Computed values

According to LAK on r2SCAN geometries, a Zn atom (bonded to 4 O; 2.43 Å from the defect) at an O vacancy (charge +2; the missing O was bonded to 1 In and 3 Zn; nearest metals Zn at 2.2 Å, Zn at 2.4 Å, Zn at 2.4 Å, In at 2.6 Å and Zn at 3.1 Å) in amorphous oxide of In and Zn in the atomic ratio 1:3 (remark: such values missed their lab check; a learned potential made the glass) has an electric quadrupole interaction constant C_Q(⁶⁷Zn) of 45.8 MHz.
At the HSE06 on r2SCAN geometries level, a Zn atom (bonded to 4 O at 1.95 to 2.07 Å) (the lower in coupling of 2 such) in amorphous oxide of In and Zn in the atomic ratio 1:2 (quenched, defect-free, sample ID 6) (remark: such values missed their lab check; a learned potential made the glass; the sign means little, as η is near 1) shows an electric quadrupole interaction constant C_Q(⁶⁷Zn) of -16.6 MHz.
According to HSE06 on r2SCAN geometries, a Zn atom (bonded to 4 O at 1.91 to 2.11 Å) in amorphous Ga-Zn oxide (Ga:Zn = 1:5) (defect-free, quenched sample 7) (remark: such values missed their lab check; a learned potential made the glass) has an electric quadrupole interaction constant C_Q(⁶⁷Zn) of 39.5 MHz.
According to r²SCAN, a Zn atom (bonded to 4 O at 1.91 to 2.26 Å) in amorphous oxide of Ga and Zn in the atomic ratio 1:2 (quenched, defect-free, sample ID 5) (remark: such values missed their lab check; a learned potential made the glass) has an electric quadrupole interaction constant C_Q(⁶⁷Zn) of 33.1 MHz and a quadrupole asymmetry parameter η of 0.47.
At the LAK on r2SCAN geometries level, a Zn atom (bonded to 4 O; to 5 O without the defect; 3.40 Å from the defect) at interstitial H (charge -1; as H on metal; nearest metals Zn at 1.6 Å, Zn at 1.8 Å, Zn at 2.2 Å, Zn at 3.3 Å and Zn at 3.3 Å) in amorphous oxide of In and Zn in the atomic ratio 1:5 (remark: such values missed their lab check; a learned potential made the glass; usually not the lowest form at this charge; includes a lasting rearrangement of the glass) shows an electric quadrupole interaction constant C_Q(⁶⁷Zn) of -18.6 MHz.
According to HSE06 on r2SCAN geometries, a Zn atom (bonded to 5 O; 2.58 Å from the defect) at interstitial H (charge -1; as a hydroxyl; nearest metals In at 2.3 Å, In at 2.5 Å, Zn at 2.5 Å, Zn at 2.6 Å and Zn at 2.7 Å) in amorphous In-Ga-Zn oxide (In:Ga:Zn = 2:1:3) (remark: such values missed their lab check; a learned potential made the glass; metals trap two of the electrons, and in HSE06 such forms are almost never as stable as charge +1; the sign means little, as η is near 1) has an electric quadrupole interaction constant C_Q(⁶⁷Zn) of 21.7 MHz.
According to HSE06 on r2SCAN geometries, a Zn atom (bonded to 4 O; 2.47 Å from the defect) at two interstitial H from a split H2 (charge 0; as one H on metal and a hydroxyl; the metals nearest to either H are Zn at 1.7 Å, In at 2.1 Å, Zn at 2.5 Å, Zn at 2.5 Å and In at 2.7 Å) in a-InGaZnO4 (cooling rate 270 K/ps) (remark: such values missed their lab check; a learned potential made the glass) has an electric quadrupole interaction constant C_Q(⁶⁷Zn) of -21.6 MHz.
At the r²SCAN level, a Zn atom (bonded to 4 O; 2.75 Å from the defect) at interstitial H (charge -1; as a hydroxyl; nearest metals Zn at 2.5 Å, Zn at 2.5 Å, Zn at 2.5 Å, Zn at 2.8 Å and Ga at 3.2 Å) in amorphous In-Ga-Zn-O (In:Ga:Zn = 1:1:4) (remark: such values missed their lab check; a learned potential made the glass; it may ionize in a larger cell; metals trap two of the electrons, and in HSE06 such forms are almost never as stable as charge +1) shows an electric quadrupole interaction constant C_Q(⁶⁷Zn) of -18.1 MHz and a quadrupole asymmetry parameter η of 0.64.